First-principles data

Formula & Symmetry & Case & Method & Remark & Result \\
\hline
t-Hf$_{0.5}$Zr$_{0.5}$O$_2$:Ga (P42/nmc) with 12.5% Ga on the cation sublattice and 3.12% charge-compensating V_O on the O sublattice & - & clamped to the polar phase's (111) plane at 0% biaxial strain, in its own lowest orientation, one quasi-random Hf14Zr14Ga4O62 cell & r2SCAN & the same calculation in r2SCAN+rVV10 missed its lab check; the tetragonal cell is distorted, and is tetragonal only on average; linear only in small fields & average clamped static dielectric constant 28.2; static permittivity normal to the film at fixed strain, with its fourfold axis at about 55° to the film's normal 26.2; minimum principal static dielectric constant (clamped, constant strain) 21.2; intermediate principal static dielectric constant (strain-clamped) 29.4; greatest principal value of the static relative permittivity tensor at zero strain change 34.0 \\
orthorhombic Lu$_3$Ir & Pnma & r2SCAN structure, axes c < a < b & HSE06 & - & G/A (ballistic) across (001) 0.267 ×10¹⁵ S/m²; G/A (ballistic) across (100) 0.235 ×10¹⁵ S/m²; G/A (ballistic) across (010) 0.280 ×10¹⁵ S/m²; G/A (ballistic) across (110) 0.256 ×10¹⁵ S/m²; G/A (ballistic) across (101) 0.249 ×10¹⁵ S/m²; G/A (ballistic) across (011) 0.276 ×10¹⁵ S/m² \\
orthorhombic YSi (yttrium monosilicide) & Cmcm & point defect V$_{\mathrm{Si}}$ & r2SCAN + dilute-defect thermodynamics with r2SCAN vibrations & this method missed its lab check on diffusion in compounds; uses lower magnetic states in which it wasn't relaxed & log10 of the equilibrium defect concentration per lattice site at 400 °C in the stoichiometric crystal -14.9; log10 c$_{eq}$ (per lattice site) at 400 °C, Si-rich by 0.2 at.% -22.9; log10 c$_{eq}$ (per lattice site) at 400 °C, Y-rich by 0.2 at.% -2.4 \\
pristine TiN(100) & - & reaction Mo(cht)(CO)3 → C10H7MoO3* + H* (by C-H scission, on the surface's metal atoms; Mo(cht)(CO)3 = tricarbonyl(cycloheptatriene)molybdenum), 1.16 nm² cell & r2SCAN+rVV10 & this method missed its lab check on barriers & E$_{TS}$ relative to the separated reactants -0.71 eV \\
polar orthorhombic (Pca21) ZrO2 with uncompensated vacancies on 4.69% of the O sites & - & stress-free, Zr32O61 cell, single domain, axis 1 the long one and 3 along the polarization as counted from fluorite & LDA & not checked against measurements & piezoelectric coefficient e$_{33}$ -2.39 C/m²; piezoelectric coefficient e$_{31}$ -1.05 C/m²; piezoelectric coefficient e$_{32}$ -1.64 C/m²; piezoelectric coefficient e$_{15}$ -0.17 C/m²; piezoelectric coefficient e$_{24}$ 0.74 C/m² \\
the reaction Ti(CH3)Cl3* + H* → TiCl3* + CH4* on Al-terminated γ-TiAl(110) & - & - & harmonic transition-state theory on r2SCAN+rVV10//rev-vdW-DF2 & the same calculation in rev-vdW-DF2 missed its lab check on barriers; a much lower path may exist; the slab's lower magnetic state isn't used & log10 of the forward rate constant in s⁻¹ at 200 °C, per site at unit coverages -2.9; log10 of the forward rate constant in s⁻¹ at 300 °C, per site at unit coverages 0.0; log10 of the forward rate constant in s⁻¹ at 400 °C, per site at unit coverages 2.0 \\
cleavage of bromine from surface-bound CH$_3$Br, with CH$_3$ and Br both staying adsorbed, on TaSi$_2$(10$\bar{1}$2) terminated by silicon & - & - & RPBE//rev-vdW-DF2 & - & apparent activation barrier, referenced to the gas-phase reactant 1.22 eV \\
t-Hf$_{0.5}$Zr$_{0.5}$O$_2$:Mg (P42/nmc) with 6.25% Mg on the cation sublattice and 3.12% charge-compensating V_O on the O sublattice & - & stress-free, one quasi-random Hf15Zr15Mg2O62 cell & r2SCAN+rVV10 & the tetragonal cell is distorted, and is tetragonal only on average & effective coordination of Mg atoms 5.0; d$_{mean}$(Mg), bond length 2.060 angstrom; effective coordination of Hf atoms 6.5; d$_{mean}$(Hf), bond length 2.126 angstrom; effective coordination of Zr atoms 6.9; d$_{mean}$(Zr), bond length 2.158 angstrom \\
a-In-Zn-O (cation ratio In:Zn = 2:1) & - & O atom (of a hydroxyl; neighbours In at 2.19 Å (which has 5 O), In at 2.25 Å (6 O), In at 2.42 Å (6 O); H at 0.979 Å; 0.98 Å from the defect) at an O vacancy holding two H (charge +2; as one H on metal and a hydroxyl; the missing O was bonded to 4 In; nearest metals In at 2.1 Å, In at 2.2 Å, In at 2.7 Å, In at 3.1 Å and In at 3.5 Å) & r2SCAN ΔSCF & a learned potential made the glass; without the cell's charged background, about 0.2 eV higher per unit of positive charge & XPS chemical shift ΔE$_b$ of the O 1s level relative to its mean in the defect-free film 1.44 eV \\
gas-phase dissociative electron attachment e⁻ + SiCpF2 → SiCpF⁻ (rearranged) + F & - & - & r2SCAN-D4//ωB97X-D3(BJ) & not checked against measurements & thermodynamic threshold energy at 0 K 4.24 eV \\
the aqueous cleavage of the Si-O bond of Si(OH)3-OSiH3 (a cluster model of SiO2) by water (helped by HF) & - & 3 further explicit waters, etchant at 1 mol/L, associative path & PBE0-D3(BJ)/SMD//B3LYP-D4 & this method missed its lab check; the change with temperature is unreliable & log10 of the reaction rate per bond in 1/s from the Eyring equation at 80 °C with 1 M etchant -1.5 \\
Hf-doped rutile TiO$_2$ (1 Hf replacing Ti in 8 formula units) & - & (110) film at +2% biaxial strain, space group C2/m, the ideal rutile cell's axes a ≤ b, single domain at 0 K and fixed strain & r2SCAN+rVV10 with PBEsol's Born charges and ε∞ & this method missed its lab check; functionals disagree on whether it's polar; for one orientation of the dopants; its symmetry isn't settled; undoped rutile TiO2 comes out much too soft & lowest principal static dielectric constant 108; intermediate principal value of the static permittivity tensor 600; highest principal value of the static permittivity tensor 4330 \\
hexagonal AlN (aluminium nitride) & P6$_3$mc & Se on N's site at the I2 stacking fault on (0001), charge +1 & r2SCAN & not checked against measurements & dopant segregation energy at the site closest to the fault plane, taken from the side of the polar fault with the lower dopant energy, negative values meaning segregation is favored -0.059 eV \\
adsorbed Zn(C$_2$H$_5$)$_2$ on Ir(111) & - & - & rev-vdW-DF2 & this method missed its lab check on binding energies; some starts fell apart, so it may be short-lived & G$_{ads}$ (harmonic), 10 Pa, 200 °C -0.47 eV; G$_{ads}$ (harmonic), 10 Pa, 300 °C -0.18 eV; G$_{ads}$ (harmonic), 10 Pa, 400 °C 0.11 eV \\
orthorhombic Lu$_2$Ni$_2$Al & Immm & r2SCAN structure, axes a < b < c & PBEsol + Boltzmann transport with a constant relaxation time & the same calculation in r2SCAN missed its lab check on Hall coefficients for a constant mean free path; so anisotropic that a polycrystal's value can lie far from the mean & low-field Hall coefficient R$_0$ for H ∥ a at T = 295 K -1.55 ×10⁻¹⁰ m³/C; ordinary low-field Hall coefficient R$_H$ for B ∥ b at 295 K (negative for electrons) 3.13 ×10⁻¹⁰ m³/C; 295 K low-field ordinary Hall coefficient (B along c, electrons negative, holes positive) 2.33 ×10⁻¹⁰ m³/C; directionally averaged low-field Hall coefficient R$_0$ at T = 295 K 1.31 ×10⁻¹⁰ m³/C \\
clean NiSi(010) surface (indexed in Pnma with b as the shortest axis) & - & surface Ni atom (bonded to 5 Si, and to Si of the adsorbate; level with the adsorbate-free surface's top heavy atom) beside reacted Si2H6 (split into H4Si2 (on Ni) and 2 × H (on Si)), coverage 0.89 per nm² & r2SCAN ΔSCF on r2SCAN+rVV10 geometries & its lab check passed, but had no case like this; the thin slab distorts; the surface is metastable, as it has a lower form; its calibration, in a metal, may not carry over; other products may be lower & E$_B$(Ni 2p3/2) (E$_F$ = 0, calibrated to one experimental line) 853.33 eV \\
hexagonal GaN (gallium mononitride) & P6$_3$mc & wurtzite structure, in compression along [10-10], other stresses relaxed & r2SCAN & - & volumetric strain (expansion positive) under 12% compressive strain -5.9 %; volumetric strain (expansion positive) under 14% compressive strain -6.8 %; volumetric strain (expansion positive) under 16% compressive strain -7.7 %; volumetric strain (expansion positive) under 17% compressive strain -8.1 % \\
individual Mo adatom on Cu(100) in the presence of 0.25 ML of coadsorbed C & - & - & r2SCAN+rVV10 & the adatom is metastable, as it's lower once it enters or rearranges the surface; the added element's arrangement is assumed & nearest-neighbour distance to C at the preferred adsorption site 1.85 angstrom; adatom height at the lowest-energy site, relative to the outermost atom of the clean surface 1.51 angstrom; Bader charge in the most favourable adsorption site 0.77 e; adatom local spin magnetic moment, magnitude, by Hirshfeld analysis at the energetically most favorable site 2.25 μ_B \\
Al$_{0.83}$Sc$_{0.17}$N (wurtzite), In content 2.08% of cation sites & - & stress-free, one quasi-random Al39Sc8InN48 cell & HSE06 & not checked against measurements & a lattice parameter 3.187 angstrom; c-axis lattice constant 5.022 angstrom \\
gaseous Ru(CO)3(NH3)⁻ & - & doublet, anion of: amminetricarbonylruthenium & ωB97X-D3(BJ) & - & charge on the Ru atom from Hirshfeld population analysis (HPA) -0.01 e; lowest CO ligand charge (Hirshfeld) -0.39 e; Hirshfeld charge of the most positive CO ligand -0.35 e; Hirshfeld charge on the NH3 ligand 0.15 e; spin population (Hirshfeld) of the ruthenium atom 0.46; lowest Hirshfeld ligand spin population ρ$_s$(CO) 0.12 \\
one Ga atom on a freestanding ML h-BN membrane with a double-vacancy (DV) defect & - & where it lands, in a periodic sheet of 70 atoms & r2SCAN+rVV10 & - & absolute HOMO level on the vacuum scale, atom side -4.27 eV; lowest unoccupied molecular orbital (LUMO) energy with respect to the vacuum on the atom's side of the sheet -2.79 eV \\
Mg (single atom) / free-standing pristine 1L 1H-NbS$_2$ & - & - & RPBE on rev-vdW-DF2 geometries & the same calculation in r2SCAN+rVV10 missed its lab check & binding energy at the most stable site, relative to the free atom (positive = bound) 2.44 eV; saddle-point energy for passing through, measured from the free-atom limit 1.37 eV \\
amorphous 2:1:1 indium-gallium-zinc oxide & - & In atom (bonded to 5 O; 2.15 Å from the defect) at an O vacancy holding one H (charge -1; as H on metal; the missing O was bonded to 1 In, 1 Ga and 1 Zn; nearest metals In at 2.2 Å, In at 2.6 Å, Ga at 3.3 Å, Zn at 3.6 Å and Ga at 3.8 Å) & r2SCAN & such values missed their lab check, which had only other elements; a learned potential made the glass; it may ionize in a larger cell; metals trap two of the electrons, and in HSE06 such forms are almost never as stable as charge +1; includes a lasting rearrangement of the glass & ¹¹⁵In quadrupolar coupling constant C_Q 306 MHz; quadrupolar asymmetry parameter η$_Q$ 0.68 \\
α-cristobalite SiO$_2$(101) surface with 4.9 single silanol groups per nm² & - & gain peak (mostly the C-C stretch of CH bonded to two C and Hf) in the infrared difference spectrum (after less before, reacting groups only, field normal to the surface, 20 cm-1 line width) of the step O-H* + Hf(MeCp)2Me(OMe) → O-Hf(MeCp)2(OMe)* + CH4, 1.6 nm² cell & r2SCAN+rVV10 & such values missed their lab check in r2SCAN+rVV10; the product may have lower forms & band position (harmonic approximation) 1379 cm⁻¹ \\
the reaction SiHCl3* → SiCl3* + H* on Rh(211) & - & - & rev-vdW-DF2 & this method missed its lab check; it probably has a faster way to split; further bonds break past the saddle & activation energy (E$_a$) relative to the adsorbed reactant state 0.08 eV; apparent activation barrier, referenced to the gas-phase reactant -0.85 eV \\
argutite (germanium oxide) & - & point defect Ru$_{\mathrm{i}}$ & DD-RSH-CAM & a lower state may be missing; less sure for a partly filled d or f shell; the host's gap may be too wide; this method missed its lab check & (3+/4+) CTL above the VBM 1.47 eV; (3+/4+) CTL below the CBM 3.76 eV; (2+/3+) CTL above the VBM 2.60 eV; (2+/3+) CTL below the CBM 2.63 eV; (+/2+) CTL above the VBM 4.98 eV; (+/2+) CTL below the CBM 0.25 eV \\
vacuum-separated HfO$_2$ (100) slab containing 8 cation planes and constructed from the antipolar orthorhombic structure (space group Pbca) & - & indexed on a 10.0 × 5.2 × 5.0 Å cell, bare & one-shot HSE06 on r2SCAN+rVV10 orbitals and geometries & not checked against measurements & E$_{surf}$ (mean of both faces) 1.96 J/m^2; relative energy with the bulk monoclinic (P21/c) phase set to zero 458.2 meV per cation; parent-crystal ΔE vs. bulk monoclinic (P21/c) 56.9 meV per cation \\
tetragonal TiAl$_3$ (titanium trialuminide) & I4/mmm & Cl trapped at a vacancy of Al, the lowest of the inequivalent Al sites, Cl next to 4 Ti and 8 Al, including the vacancy's formation, Cl taken from Cl2 gas, removed Al referred to the pure element & RPBE on rescaled r2SCAN geometries & not checked against measurements & E$_{sol}$ (no ZPE) 1.56 eV; solution energy with zero-point vibrational energy (ZPVE) evaluated at the r2SCAN level 1.58 eV \\
polar Pca2₁ HfO$_2$ containing Sc on 6.25% of cation sites together with compensating O-site vacancies on 1.56% of O sites & - & stress-free, one quasi-random Hf30Sc2O63 cell & LDA & not checked against measurements & Hill average of the bulk modulus, K$_H$ 234 GPa; Hill average of the shear modulus, μ$_H$ 113 GPa \\
gas-phase dissociative ionization e⁻ + Al(vinyl)Cl2 → Al(vinyl)Cl + Cl⁺ + 2 e⁻ & - & - & PBE0-D3(BJ)//ωB97X-D3(BJ) & not checked against measurements & thermodynamic threshold energy at 0 K 17.96 eV \\
vacancy-compensated Si-doped AlN in the layered hexagonal phase, kept flat, with 6.25% Si and 2.08% vacancies per cation site & - & stress-free, one quasi-random Al44Si3N48 cell & r2SCAN+rVV10 & not checked against measurements & a lattice parameter 3.275 angstrom; c-axis lattice constant 4.137 angstrom \\
clean ($\bar{1}$11)-oriented monoclinic ZrO$_2$ surface & - & F atom (bonded to 3 Zr of the surface) of reacted F2 (split into 2 × F (on Zr)), coverage 0.75 per nm² & PBEsol ΔSCF on r2SCAN+rVV10 geometries & its lab check passed, but had no case like this; other products may be lower & E$_B$(F 1s) (adsorbate-free surface E$_{vac}$ = 0, calibrated to one experimental line) 690.30 eV \\